Calculated properties

crystal, space group, functional, calculated band gap [eV]
MgCa2Li, "Fm-3m, No. 225", PBEsol, 0.00